First-principles data

## V3Mn3Sn2 in P-6m2, +1.6% biaxial strain in the (0001) plane
PET-OMat-S (machine-learned potential) results
energy relative to the unstrained structure: 4.305 meV/atom
average in-plane stress (tensile positive): 2.890 GPa

## 4H-SnS2 in P63mc, -1.6% biaxial strain in the (0001) plane
PBE+D3 results
energy relative to the unstrained structure: 5.519 meV/atom
average in-plane stress (tensile positive): -2.433 GPa

## antiperovskite Sc3BPb, +3% [110]/[001] shear strain
SevenNet-0 (machine-learned potential) results
energy relative to the unstrained structure: 0.672 meV/atom
shearing stress: 0.351 GPa

## HfZr3C3N in R3m, under biaxial strain of +1.6% in the (11-20) plane, other dimensions fixed
PET-OMat-S (machine-learned potential) results
energy relative to the unstrained structure: 10.71 meV/atom
average in-plane stress (tensile positive): 8.174 GPa

## WS2 (tungsten(IV) sulfide), 2D sheet, uniaxial Δa/a0 = +1.5%, with a the shortest lattice vector
MACE-MPA-0 (machine-learned potential) results
energy relative to the unstrained structure: 1.764 meV/atom
uniaxial stress (tension positive): 1.201 N/m

## HfZrTi2Si4 in Pm, +1% equibiaxial strain in (001)
PET-OMat-S (machine-learned potential) results
energy relative to the unstrained structure: 2.633 meV/atom
average in-plane stress (tensile positive): 2.560 GPa

## Ba2BiTaO6 in R-3, -2% biaxial strain in the (0001) plane
PET-MAD-S 1.6 (machine-learned potential) results
energy relative to the unstrained structure: 9.127 meV/atom
average in-plane stress (tensile positive): -4.564 GPa

## W2MoO9 in Cmmm, -3% equibiaxial strain in (001)
PET-OMat-S (machine-learned potential) results
energy relative to the unstrained structure: 39.60 meV/atom
average in-plane stress (tensile positive): -14.43 GPa

## wurtzite magnesium telluride, +0.75% equibiaxial strain in (0001)
MACE-MPA-0+D3(BJ) (machine-learned potential) results
energy relative to the unstrained structure: 0.812 meV/atom
average in-plane stress (tensile positive): 0.518 GPa

## Ru3PtPdNi in Pmm2, under biaxial strain of +2% in the (001) plane, other dimensions fixed
CHGNet 0.3.0 (machine-learned potential) results
energy relative to the unstrained structure: 16.48 meV/atom
average in-plane stress (tensile positive): 8.934 GPa

## ZrTaVSi6 in P2, +1.5% uniaxial deformation along [010]
PET-MAD-S 1.6 (machine-learned potential) results
energy relative to the unstrained structure: 3.366 meV/atom
uniaxial tensile stress (negative in compression): 4.957 GPa

## ordered Ge0.25Si0.75 in Fmm2, -0.5% uniaxial deformation along [001]
Tersoff (force field) results
energy relative to the unstrained structure: 0.106 meV/atom
uniaxial tensile stress (negative in compression): -0.310 GPa

## L12 Pd3Fe, under biaxial strain of +2.4% in the (001) plane, other dimensions fixed
PET-OMat-S (machine-learned potential) results
energy relative to the unstrained structure: 17.54 meV/atom
average in-plane stress (tensile positive): 7.529 GPa

## BiSbSe2Te in R3m, +2% uniaxial strain along [1-100], other dimensions held
PBE+D3(BJ) results
energy relative to the unstrained structure: 2.964 meV/atom
uniaxial tensile stress (negative in compression): 1.634 GPa

## Sr2HfMnO6 in P4/mmm, -1.2% equibiaxial strain in (001)
PET-OMat-S (machine-learned potential) results
remark: not the ground state
energy relative to the unstrained structure: 4.034 meV/atom
average in-plane stress (tensile positive): -4.213 GPa

## zinc-blende HgSe in F-43m, +4.5% biaxial strain in the (001) plane
GGA-PBEsol results
energy relative to the unstrained structure: 12.61 meV/atom
average in-plane stress (tensile positive): 1.550 GPa

## Tl2O, sheet, +1.5% biaxial strain in its plane
PBE+SOC results
energy relative to the unstrained structure: 2.079 meV/atom
mean in-plane stress (σxx + σyy)/2 (negative in compression): 0.562 N/m

## GaAl2P2As in Cm, +1% equibiaxial strain in (001)
SevenNet-0 (machine-learned potential) results
energy relative to the unstrained structure: 1.902 meV/atom
average in-plane stress (tensile positive): 1.403 GPa

## Zn6SeS2Te3 in P31m, +1.6% equibiaxial strain in (0001)
PET-OMat-S (machine-learned potential) results
energy relative to the unstrained structure: 4.251 meV/atom
average in-plane stress (tensile positive): 1.625 GPa

## In5AlSb6 in Cm, -0.75% uniaxial deformation along [010]
GGA-PBE results
energy relative to the unstrained structure: 0.256 meV/atom
uniaxial tensile stress (negative in compression): -0.367 GPa

## TaWCo6 in P4/mmm, -3.6% [110] uniaxial strain, lateral dimensions fixed
PET-OMat-S (machine-learned potential) results
energy relative to the unstrained structure: 23.26 meV/atom
uniaxial tensile stress (negative in compression): -18.54 GPa

## TiCrC2 in R-3m, +1.5% equibiaxial strain in (11-20)
PET-OMAD-S (machine-learned potential) results
energy relative to the unstrained structure: 7.303 meV/atom
average in-plane stress (tensile positive): 8.654 GPa

## PtNiGeSi in Pm, -1% biaxial strain in the (100) plane
PET-OMat-S (machine-learned potential) results
energy relative to the unstrained structure: 1.583 meV/atom
average in-plane stress (tensile positive): -1.776 GPa

## LiNbO3-type magnesium metasilicate, -3% uniaxial deformation along [0001]
MACE-MPA-0 (machine-learned potential) results
energy relative to the unstrained structure: 8.538 meV/atom
uniaxial tensile stress (negative in compression): -10.67 GPa